Calculated properties

Ca₂Be(SeO₄)F₄ (I-4m2) was studied in DFT (r2SCAN), where its shear modulus μ equals 32 GPa and its elastic modulus equals 85 GPa.
Sc₇B₂N₅H₂ (P3m1) was studied in DFT (r2SCAN), where its shear modulus μ equals 143 GPa and its elastic modulus equals 341 GPa.
MgRe₂N₄ (Cmm2) was studied in DFT (r2SCAN), where its D_calc equals 9.88 g/cc and its cohesive energy equals 5.67 eV per atom.
Within DFT (r2SCAN), the (10-1) face of La₅NSe₄ (C2/m) is found to have a γ_surf of 0.55 J m⁻².
Within DFT (r2SCAN), CsSc₄Ir₁₂Zn₂Sn₂ (I4/mmm) is found to have a weighted surface energy of the Wulff shape of 0.65 J m⁻², an area fraction of the dominant facet family in the Wulff shape of 73 %, an ECS flatness of 5.5, an elongation of the crystal's equilibrium form of 1, a sphericity of the Wulff shape of 0.59 and an E_form (5 nm NP) of -0.370 eV per atom.
Experiment gives NaBH4 (Fm-3m) a formation enthalpy of -188.6 kJ/mol, or -0.3258 eV/atom (298 K). Within r2SCAN+rVV10, tetragonal NaBH₄ (P4₂/nmc) is found to have a formation energy of -0.39 eV per atom.
Within DFT (r2SCAN), tetragonal NbO(PO₄) is found to have a net magnetic moment μ of 0.00 μB/atom.
NaBi₃Ge₅O₁₄(SO₄) (P1) was studied in r2SCANh, where its formation energy equals -1.60 eV per atom.
Within DFT (r2SCAN), CuAl3Si2O10 (Pca21) is found to have a theoretical energy gap of 1.09 eV.
Within r2SCAN+rVV10, harmonic, Ba₂Nb₂O₇ (Cmc2₁) is found to have a frequency of the lowest-lying optic mode at the Brillouin-zone centre (r²SCAN, imaginary taken as negative) of 37 cm⁻¹, a max. phonon frequency at q = 0 (r2SCAN, without NAC) of 870 cm⁻¹, a minimum r2SCAN phonon frequency at cell-doubling zone-boundary points (negative if imaginary) of 22 cm⁻¹, a r2SCAN imaginary soft-mode frequency (most negative value, 0 if none) of 0 cm⁻¹, a highest lattice vibrational frequency from the r2SCAN meta-GGA of 876 cm⁻¹ and an average phonon frequency ⟨ω⟩ calculated with r2SCAN of 324 cm⁻¹.
Within r2SCAN+rVV10, Mg₃HfBe₂B₂₆ (P1) is found to have a shear modulus μ of 166 GPa and an elastic modulus of 379 GPa.
InGaN₂ (C222) was studied in the study of doping limits (r2SCAN, against HSE06's band edges), where its lowest Fermi level attainable by p-type doping, referenced to the VBM equals 0.34 eV.
Within r2SCAN+rVV10, LiSn₂As₂ (R-3m) is found to have a weighted surface energy of the Wulff shape of 0.65 J m⁻², an area fraction of the dominant facet family in the Wulff shape of 35 %, an ECS flatness of 1.17, an elongation of the crystal's equilibrium form of 1, a sphericity of the Wulff shape of 0.95 and an E_form (5 nm NP) of -0.187 eV per atom.
Rh₂NbAl (Fm-3m) was studied in DFT (r2SCAN), where its volume per atom equals 14.9 Å³/atom.
The (111) surface of Nb2Fe2CoSi (Cmcm) was studied in DFT (r2SCAN), where its γ_surf equals 2.70 J m⁻².
Within r2SCAN+rVV10, Li₂Mo₂O₇ (P-1) is found to have a D_calc of 3.80 g/cc, an energy relative to competing phases of 31 meV per atom and a cohesive energy of 5.42 eV per atom.